Computed values

* intermetallic PdCo$_{3}$ (space group R$\bar{3}$m): DFT-PBE magnetic moment 1.35 μB per atom
* LaCr7O12 (space group C2/m): DFT (r2SCAN) magnetic moment 1.05 μB per atom
* NiAgCo2 (space group P4/mmm): DFT-PBE magnetic moment 1.02 μB per atom
* Mn$_{2}$Te$_{3}$ (manganese telluride) (space group R$\bar{3}$c), (0001)-plane biaxial strain: -1.6%: DFT-PBEsol magnetic moment 0.00 μB per atom
* V2Se3Te, sheet, +1.2% biaxial strain in its plane: DFT-PBEsol magnetic moment 0.33 μB per atom
* BiFeO3 (space group R3m): hybrid DFT (HSE06) magnetic moment 1.00 μB per atom; vs expt.: BiFeO3 (perovskite): saturation moment per atom = 0.01 μB (in a saturating field, 5 K, weak ferromagnetism of canted antiferromagnet, epitaxial film, SQUID magnetometry)
* Nb$_{2}$VO$_{6}$ (niobium vanadium oxide) (space group P4$_{2}$/mnm): DFT (r2SCAN) magnetic moment 0.00 μB per atom
* SrZnMnF$_{7}$ (strontium zinc manganese fluoride) (space group C2): DFT (r2SCAN) magnetic moment 0.40 μB per atom
* intermetallic TiTa$_{2}$Ni$_{3}$ (space group P$\bar{3}$): DFT-PBE magnetic moment 0.00 μB per atom
* intermetallic Mn$_{3}$Sn (space group I4/mmm): rSCAN magnetic moment 0.28 μB per atom
* Na8Tl6Co2O9 (space group P-3): PBE+U magnetic moment 0.24 μB per atom
* Ba$_{2}$NiSeO$_{6}$ (space group Fm$\bar{3}$m): PBE+U magnetic moment 0.00 μB per atom
* ordered FeGe$_{0.5}$Si$_{0.5}$ (space group P$\bar{6}$m2), (0001)-plane biaxial strain: +2%: DFT-PBE magnetic moment 0.54 μB per atom; vs expt.: unstrained FeGe0.5Si0.5 (alloy, cubic FeSi type, P213): saturation moment per atom = 0.1 μB (polycrystal, 5 K, spontaneous moment, SQUID magnetometry)
* intermetallic RuCoPdNi (space group Pmmm), (001)-plane biaxial strain: -1.5%: DFT-PBEsol magnetic moment 0.97 μB per atom
* intermetallic RuMn (space group Cmmm): optB88-vdW (remark: not the ground state) magnetic moment 1.52 μB per atom
* MnAl2O4 spinel (space group Fd-3m), -2.4% biaxial strain in the (001) plane, other dimensions held: DFT (r2SCAN) magnetic moment 0.00 μB per atom